DFT results

| Compound | Space group | System | Functional | Energy of substitution [eV] |
|---|---|---|---|---|
| AlNbCN | P3m1, #156 | boron-on-carbon substitution, on 1 of 9 sublattice sites | PBEsol | 0.91 |